| Crystal | Space group | Case | Theory | Remark | Result |
|---|---|---|---|---|---|
| otherwise H-terminated Si(001)-(2×1) | - | reaction SiH3CH3(g) → SiH3* + CH3* (dissociative adsorption; SiH3 goes to the Ge atom and CH3 to the Si atom) at the two atoms of one dimer (bare Si and bare Ge), A = 2.36 nm² per surface cell | r²SCAN+rVV10 | - | formed Si-Ge bond length in the final state (FS) 2.37 angstrom; formed C-Si bond length in the final state (FS) 1.88 angstrom |
| Hf0.5Zr0.5O2:Mn (Pca2₁, 6.25% cation-site substitution, 3.12% of O sites vacant for charge balance) | - | fully relaxed (zero stress), one Hf15Zr15Mn2O62 SQS realization, single ferroelectric domain, Voigt axes 1 ∥ long lattice vector and 3 ∥ P counted from fluorite | PBEsol | not checked against measurements | e33 -1.16 C/m²; e31 -1.26 C/m²; e32 -1.48 C/m²; e15 -0.17 C/m²; e24 0.63 C/m² |
| gaseous HfF4(C2H4) | - | name: (ethylene)tetrafluorohafnium | ωB97M-V//ωB97X-D3(BJ) | - | weight of C-centered 2p orbitals in the vertical-ionization hole orbital 83 %; weight of F-centered 2p orbitals in the vertical-ionization hole orbital 12 %; hole-orbital weight outside the occupied free-atom shells (vertical ionization) 4 %; root-mean-square radius of the orbital emptied on vertical ionisation 1.6 angstrom |
| zinc-blende InSb | - | interstitial As (As_{i}), best-case growth conditions for incorporation, μ_As = -0.32 eV with the elemental standard state as zero | r²SCAN+rVV10 with HSE06 band edges + a hydrogenic model with r²SCAN's band mass | an unsure finite-size correction; a lower state may be missing; not checked against measurements | E_form at the VBM (q = 0) 2.44 eV |
| bare W(110) slab | - | reaction [C5H7O2]* + Hf(OtBu)4 → OtBu* + [C5H7O2]Hf(OtBu)3* (Hf(OtBu)4 = tetrakis(tert-butoxo)hafnium) at a full inhibitor layer of acetylacetone (enol) (bound by Hacac → C5H7O2* + ½ H2; 2.7 per nm²), A = 1.48 nm² per cell | r²SCAN+rVV10 | not checked against measurements; from a constrained structure, not a true saddle | ETS − E(separated reactants) 4.70 eV; surface reaction barrier starting from the adsorbed state 5.58 eV |
| layered Ruddlesden-Popper perovskite Sr5Ti4O13 | - | (001) film at +1% biaxial strain, space group Cmc21, the ideal Ruddlesden-Popper cell's axes a ≤ b | LDA | not checked against measurements; functionals disagree on how polar it is; its symmetry isn't settled | mean Ti polar displacement along the a axis 0.029 angstrom; mean polar off-centring of titanium along the b axis 0.029 angstrom; site-averaged Ti polar displacement δc 0.000 angstrom |
| InGaZnO4 in the amorphous phase | - | Ga atom (bonded to 4 O; 3.83 Å from the defect) at interstitial H (charge -1; as a hydroxyl; nearest metals Zn at 2.5 Å, Zn at 2.6 Å, In at 2.6 Å, In at 2.8 Å and Ga at 2.9 Å) | r2SCAN | not checked against measurements; a learned potential made the glass; metals trap two of the electrons, and in HSE06 such forms are almost never as stable as charge +1; includes a lasting rearrangement of the glass; without the cell's charged background, about 0.2 eV higher per unit of positive charge; with the core hole its sign may differ | initial-state ΔBE(Ga 1s) vs. the Ga mean in the defect-free film -0.23 eV; defect-induced initial-state shift in the Ga 1s binding energy of the same atom -0.23 eV |
| amorphous BN with sp² bonding | - | one HF molecule, at the top of the barrier for crossing a ring of 9 B and 9 N at one periodic cell's bottleneck, centred 2.15 Å from the nearest atom of the undisturbed structure, closest gas–glass contact H–N 1.45 Å | r²SCAN+rVV10 | the glass is a bond-switching model; for the intact gas, which may also react with the glass | total Bader charge of the molecule -0.10 e; guest molecule bond length 0.979 angstrom; largest shift in position of a host atom 0.29 angstrom; distortion energy of the glass matrix 0.30 eV |
| Na-atom interstitial in amorphous SiCN:H film material with hydrogen concentration of 39 at.% | - | Fermi level in the centre of the gap | r2SCAN | not checked against measurements; the glass is a bond-switching model | ground-state charge state 1 e |
| amorphous Ga-Zn mixed oxide with a molar Ga-to-Zn ratio of 2:1 | - | Zn atom (bonded to 4 O; 2.27 Å from the defect) at an O vacancy (charge +2; the missing O was bonded to 2 Ga and 2 Zn; nearest metals Ga at 1.8 Å, Zn at 2.3 Å, Zn at 2.6 Å, Ga at 2.6 Å and Zn at 3.0 Å) | HSE06 on r²SCAN geometries | such values missed their lab check; a learned potential made the glass; includes a lasting rearrangement of the glass | QCC C_Q for Zn-67 36.1 MHz |
| aqueous cleavage of the Si-Si bond of SiH2(OH)-SiH2PH2 (a cluster model of phosphorus-doped silicon) by F⁻ | - | plus 3 explicit H2O, etchant conc. 1 M, proceeding associatively | PBE0-D3(BJ)/SMD//B3LYP-D4 | this method missed its lab check | ΔGRC relative to isolated reactants (T = 25 °C) 16.5 kJ/mol; activation free energy from the separated reactants to the first transition state (Si–F bond formation) at 25 °C 55.9 kJ/mol; ΔG(INT1, adduct) at 25 °C relative to separated reactants 36.6 kJ/mol; G_rel of the second TS (Si–Si bond rupture, 25 °C, zero at the isolated reactants) 53.4 kJ/mol; Gibbs free energy of the second intermediate (bond cleaved, new group on the central atom) relative to the separated reactants at 25 °C 45.6 kJ/mol; free energy of the H-transfer transition state TS3 relative to the isolated reactants at 25 °C 44.8 kJ/mol |
| otherwise hydrogen-terminated 4H-SiC(000-1) surface with steps one bilayer high | - | reaction SiH3* + H* → SiH2* + H2(g) (elimination from an adsorbed fragment; the group's H leaves with the other site's H, and its Si atom bonds to that site) at an atom of a step's edge and a top atom bonded to it (Si-SiH3 and C-H), A = 2.62 nm² per surface cell | transition-state theory on ωB97M-V//r²SCAN+rVV10 with a CCSD(T) cluster correction | not checked against measurements | common logarithm of the reaction rate constant over the barrier (s⁻¹) at T = 1100 °C -1.7; common logarithm of the reaction rate constant over the barrier (s⁻¹) at T = 1350 °C 0.5; common logarithm of the reaction rate constant over the barrier (s⁻¹) at T = 1600 °C 2.2 |
| InF3(01-12) facet | - | reaction In(OCH3)* + F* + CH3OH(g) → In(OCH3)2* + HF(g) at a top In atom (originally bonded to 6 F), surface area of 1.17 nm² per cell | r²SCAN+rVV10 | not checked against measurements | ligand-uptake reaction energy 0.23 eV |
| elementary step CH3CH* → CH3* + CH* on the Ru/Si-terminated (110) surface of RuSi in the CsCl structure type | - | - | RPBE//rev-vdW-DF2 | not checked against measurements | ΔEr (each adsorbed species calculated separately) 0.39 eV |
| one Cu atom on an otherwise adsorbate-free monoclinic HfO2(-111) slab | - | - | rev-vdW-DF2 | the same calculation in r2SCAN+rVV10 missed its lab check on barriers | minimum activation energy for surface diffusion by hopping 0.565 eV |
| the gas-phase dissociation Cu(nacnac)(CO)⁺ → Cu(nacnac)⁺ + CO | - | nacnac: N,N'-dimethyl-2,4-pentanediiminato | ωB97M-V//ωB97X-D3(BJ) | not checked against measurements | reaction energy for dissociation at 0 K 1.27 eV |
| orthorhombic YNiGa2 | Cmcm | after r2SCAN structural relaxation, unit cell with a < c < b | LAK + Boltzmann transport with a constant mean free path | the same calculation in r2SCAN missed its lab check; so anisotropic that a polycrystal's value can lie far from the mean | apparent carrier density 1/(e·abs(⟨RH⟩)) at 295 K 2.56 ×10²² cm⁻³; μH(295 K) per nm of mean free path 1.39 cm2/V·s |
| Al(CH3)ClF adsorbed on Al-terminated RuAl(100) | - | - | detailed balance with unit sticking on rev-vdW-DF2 | this method missed its lab check on binding energies | log10 of the desorption rate constant in s⁻¹ at 200 °C -5.7; log10 of the desorption rate constant in s⁻¹ at 300 °C -1.6; log10 of the desorption rate constant in s⁻¹ at 400 °C 1.3 |
| β-Si3N4(0001), surface coverage 6.0 NH2 nm⁻² and 6.0 NH nm⁻² | - | reaction N-AlMeCl* + NH3 → N-AlCl(NH2)* + CH4 (co-reactant's ligand exchange; following N-H* + AlMe2Cl → N-AlMeCl* + CH4; the grafted Al is bonded to one N and two NH2 of the surface), A = 1.50 nm² per surface cell | r²SCAN+rVV10 | - | ZPE shift of the forward reaction barrier, from the adsorbed state -0.12 eV; zero-point energy correction to the transition-state energy relative to the separated reactants -0.05 eV; zero-point energy correction to the adsorption energy before reaction 0.07 eV; ZPE contribution to the overall reaction energy, with reactants and products both at infinite separation 0.01 eV |
| the reaction POF3* → PF3* + O* on Ir(111) | - | - | harmonic transition-state theory on rev-vdW-DF2 | this method missed its lab check on barriers | log10(kf/s⁻¹) at 200 °C 12.7; log10(kf/s⁻¹) at 300 °C 12.8; log10(kf/s⁻¹) at 400 °C 12.8; log10 of the site-normalized backward rate constant in s⁻¹ at unit coverages, 300 °C 5.7; log10 of the reaction probability per gas-surface collision at 300 °C -0.9 |
| surface reaction Al(C2H5)3I_ads → Al(C2H5)2I_ads + C2H5_ads at the Al-terminated (001) surface of θ-CuAl2 | - | - | optB88-vdW//rev-vdW-DF2 | this method puts whole depositions too far uphill | ΔEr (each adsorbed species calculated separately) -0.46 eV |
| rs-GaN with 8.33 cation% Dy | - | zero external stress, random alloy modelled by one Ga44Dy4N48 SQS | r²SCAN+rVV10 | - | Ga effective coordination number 5.8; mean interatomic distance from Ga to its bonded neighbors 2.116 angstrom; Dy effective coordination number 6.0; mean interatomic distance from Dy to its bonded neighbors 2.302 angstrom; N effective coordination number 5.7; mean interatomic distance from N to its bonded neighbors 2.126 angstrom |
| gaseous Hf(OEt)3 | - | name: triethoxohafnium | ωB97M-V without VV10//ωB97X-D3(BJ) | not checked against measurements | average static electronic dipole polarizability 21.5 Å³ |
| the transition state of the gas-phase ligand exchange SiCl4 + BH3 → SiHCl3 + BH2Cl | - | singlet path | ωB97X-D3(BJ) | - | B···Cl separation in the nascent bond 1.94 angstrom; MBO of the forming B–Cl bond 0.74 |
| hexagonal GaN | P6_3mc | N vacancy at the I1 stacking fault on (0001), defect charge of +1 | HSE06 on r²SCAN geometries | not checked against measurements | dopant segregation energy at the site closest to the fault plane, taken from the side of the polar fault with the lower dopant energy, negative values meaning segregation is favored 0.036 eV; dopant segregation energy at the most favorable site near the fault, taken from the side of the polar fault with the lower dopant energy, negative values meaning segregation is favored -0.005 eV |
| two-atom system of uncharged Br and Pt in free space | - | lowest electronic state found, relative to the separated-atom limit | scalar-relativistic PBE0 | not checked against measurements | energy relative to the separated atoms at R = 0.35 Å 9314.4 eV; energy relative to the separated atoms at R = 0.4 Å 6408.0 eV; energy relative to the separated atoms at R = 0.45 Å 4519.8 eV; energy relative to the separated atoms at R = 0.5 Å 3217.0 eV; energy relative to the separated atoms at R = 0.6 Å 1693.2 eV; energy relative to the separated atoms at R = 0.7 Å 963.9 eV |
| zinc-blende GaSb | F-43m | In atom occupying a Ga lattice site (InGa), 1 × 10²⁰ neutral defects per cubic centimeter | HSE06 (partly with r²SCAN force constants) + T-matrix and Boltzmann transport | the same calculation in r2SCAN missed its lab check | phonon thermal conductivity kph at 300 K for a Casimir length of 20 nm 4.24 W m⁻¹ K⁻¹; phonon thermal conductivity kph at 300 K for a Casimir length of 100 nm 9.22 W m⁻¹ K⁻¹; phonon thermal conductivity kph at 300 K for a Casimir length of 1000 nm 18.6 W m⁻¹ K⁻¹ |
| Co | P63/mmc | close-packed steps (A and B in turn) on the (0001) surface, unreconstructed, one layer high, from the vicinal (01-16) surface with terraces 6.4 Å wide, mean of two alternating steps, mean over the Co atoms with 7 neighbours within 2.92 Å | PBEsol | - | displacement u⊥ from the bulk lattice site (normal to the vicinal plane, positive outwards) -0.11 angstrom; average change from bulk in the lengths of bonds to neighboring atoms -1.9 %; εd − EF (occupied states only) -1.99 eV; on-site magnetic moment m 1.80 Bohr magnetons |
| zincblende Ga0.75Sc0.25N containing compensating cation vacancies (4.17% of cation sites) and nitrogen vacancies (4.17% of nitrogen sites) | - | zero external stress, random alloy modelled by one Ga34Sc12N46 SQS | r2SCAN | not checked against measurements | total energy difference with respect to the wurtzite phase 81.1 meV per formula unit |
| an isolated pair of neutral He and Ba atoms | - | lowest electronic state found, relative to the separate atoms | scalar-relativistic ωB97M-V | not checked against measurements | energy relative to the separated atoms at R = 0.8 Å 70.16 eV; energy relative to the separated atoms at R = 0.9 Å 47.03 eV; energy relative to the separated atoms at R = 1 Å 32.58 eV; energy relative to the separated atoms at R = 1.1 Å 23.16 eV; energy relative to the separated atoms at R = 1.2 Å 16.70 eV; energy relative to the separated atoms at R = 1.3 Å 12.11 eV |
| second transition state in the aqueous cleavage of the Zr-N bond of Zr(OH)3-NH2 (a cluster model of the oxidised surface of a nitride of Zr) by H3PO4 | - | 3 further explicit waters, etchant at 1 mol/L, a path on which the metal first binds the new group; at this point: Zr-O forms | ωB97M-V/SMD//B3LYP-D4 | - | Wiberg bond index (WBI) for the Zr-N bond to the departing group 0.38; IAO partial charge of the central Zr 1.74 e; IAO partial charge of the leaving nitrogen atom -0.78 e; WBI(Zr–O, forming) 0.09 |
| the gas-phase dissociation Hf(NEt2)3 → Hf(NEt2)2 + NEt2 | - | - | ωB97M-V//ωB97X-D3(BJ) | not checked against measurements | bond strength (BDE, 0 K) 3.83 eV |